Hf3ZrO8 in I-42m, neutral H interstitial (H_i), relative to the pure elements, supercell of 24 atoms by AM05 (remark: doubtful: it includes the strain energy of another functional's geometry) -> E_f 2.68 eV
Cr2Te3 in R-3, neutral Cr vacancy (7-fold site), 30-atom cell, Te-rich by MACE-MPA-0 (machine-learned potential) -> E_f 0.54 eV
HfAl3 in C2/m, neutral Al vacancy (site 1 of 3), 32-atom cell, Al-rich by DFT (PBEsol) -> E_f 1.74 eV
Ni2TlS2 in I4/mmm, neutral Tl on the Ni site (TlNi), relative to the pure elements, supercell of 25 atoms by PET-OMat-S (machine-learned potential) -> E_f 2.05 eV
AlTaN2O in Cc, neutral interstitial O (O_i), relative to the pure elements, supercell of 40 atoms by WC (remark: doubtful: it includes the strain energy of another functional's geometry) -> E_f -0.42 eV
WMoS2Te2 in P-6m2, neutral Mo on the W site (MoW), relative to the pure elements, supercell of 24 atoms by SevenNet-0 (machine-learned potential) (remark: doubtful: it includes the strain energy of another functional's geometry) -> E_f -0.19 eV
NaLiNb2O6 in R3, neutral Na vacancy, 40-atom cell, from the pure elements by DFT (PBE) -> E_f 4.38 eV
Hf2InC MAX phase in P63/mmc, neutral In vacancy, 32-atom cell, from the pure elements by MACE-MPA-0 (machine-learned potential) -> E_f 2.03 eV
In2AlP2As in Imm2, neutral As vacancy, 30-atom cell, from the pure elements by DFT-LDA (remark: doubtful: it includes the strain energy of another functional's geometry) -> E_f 3.56 eV
GeBiSbTe4 in R3m, neutral Bi vacancy (VBi), relative to the pure elements, supercell of 28 atoms by SevenNet-0 (machine-learned potential) (remark: doubtful: it includes the strain energy of another functional's geometry) -> E_f 1.16 eV
InGa2Al3N6 in Pm, neutral N on the Al site (NAl) (site 3 of 3), relative to the pure elements, supercell of 24 atoms by r2SCAN meta-GGA -> E_f 9.12 eV
Si2CGe in Pmc21, neutral Ge-on-Si antisite (site 1 of 2), 32-atom cell, from the pure elements by DFT (PBE) -> E_f 0.67 eV
HfTiIr2Si4 in Pm, neutral Hf vacancy (VHf), relative to the pure elements, supercell of 32 atoms by PET-MAD-S 1.6 (machine-learned potential) -> E_f 1.39 eV
MoAl5 in P-1, neutral Al vacancy (VAl) (next to 10 Al and 2 Mo), Mo-rich case, periodic cell with 36 atoms by r2SCAN meta-GGA -> E_f 0.89 eV
LuInAsCl, neutral Cl vacancy (VCl) in a sheet, relative to the pure elements, supercell of 36 atoms by r2SCAN meta-GGA (remark: doubtful: it includes the strain energy of another functional's geometry) -> E_f 4.62 eV
Sn2SiGe3 in P3m1, neutral interstitial Ge (Ge_i), relative to the pure elements, supercell of 24 atoms by DFT-LDA (remark: doubtful: it includes the strain energy of another functional's geometry) -> E_f 2.19 eV